| crystal | system | method | remark | result |
|---|---|---|---|---|
| initially bare hexagonal La2O3(0001), after adsorbing 0.8 HF per nm² | 1.20 nm² cell | r2SCAN+rVV10 | a rebuilt layer, which a real surface needn't reach; from a provisional projection | mean ICOHP of the intact back bonds to O before the modification (surface La bonded to 1 F of the added atoms) -2.98 eV; mean ICOHP of the intact back bonds to O after the modification (surface La bonded to 1 F of the added atoms) -3.53 eV |
| tetragonal SrTiO₃(001) with SrO termination, initially bare, after uptake of 7.4 HCl/nm² | 1.21 nm² surface cell | r2SCAN+rVV10 | a rebuilt layer, which a real surface needn't reach; from a provisional projection | mean ICOHP of the intact back bonds to O before the modification (surface Sr bonded to 2 Cl of the added atoms) -0.62 eV; mean ICOHP of the intact back bonds to O after the modification (surface Sr bonded to 2 Cl of the added atoms) -0.63 eV |
| rearranged form of bare monoclinic ZrO2(001), after replacing 2.8 O per nm² by S | 1.07 nm² surface cell | r2SCAN+rVV10 | from a provisional projection | mean ICOHP of the intact back bonds to O before the modification (surface Zr bonded to 1 S of the added atoms) -4.54 eV; mean ICOHP of the intact back bonds to O after the modification (surface Zr bonded to 1 S of the added atoms) -4.61 eV |